First-principles data

Task: estimate the r2SCAN meta-GGA result for SrS2O7 (space group P-1).
Answer: number of electrons in occupied 3p states per S atom 1.3, barycentre of the filled part of the S 3p band referenced to the valence band edge E_v -6.04 eV, number of electrons in occupied 2p states per O atom 4.9 and barycentre of the filled part of the O 2p band referenced to the valence band edge E_v -2.63 eV

Task: estimate the r²SCAN+U+rVV10 result for CoKRbBr4 (space group P21/m, No. 11).
Answer: distance to the convex hull 0.0 meV atom⁻¹ and crystallographic density D_x 3.59 g/cm³

Task: estimate the r2SCAN meta-GGA result for AlSmSrO4 (space group I4mm, No. 107).
Answer: average Bader volume per Sr atom 14.9 Å3, average Bader volume per Sm atom 15.2 Å3, average Bader volume per Al atom 3.1 Å3 and average Bader volume per O atom 12.9 Å3

Q: What does r2SCAN meta-GGA give for AlZn3Ag4 (space group P4/mmm, No. 123)?
A: The Im ε_inter at ħω = 3 eV is 11 and the Im ε_inter at ħω = 5 eV is 2.7.

Task: estimate the r²SCAN+rVV10 result for Zr3VSe8 (space group C2/m).
Answer: computed bandgap energy 0.00 eV

Task: estimate the r2SCAN meta-GGA result for ZnSr2SbO6 (space group R-3, No. 148).
Answer: C_abs/V of a small sphere in water (400–700 nm) 4.4 μm²/μm³ and C_abs/V of a small sphere in water (700–1350 nm) 24 μm²/μm³

Task: estimate the r²SCAN+rVV10 result for HgAl2Te3S (space group P1).
Answer: effective hole mass 21° away from the [011] direction 0.47 m_0, hole band mass in a direction inclined at 15° to [100] 1.3 m_0 and effective hole mass 11° away from the [1−11] direction 3.6 m_0

Q: What does r²SCAN+rVV10 give for Cs2BrF (space group P4/nmm, No. 129)?
A: The NN Cs–F separation is 2.69 Å and the NN Cs–Br separation is 3.68 Å.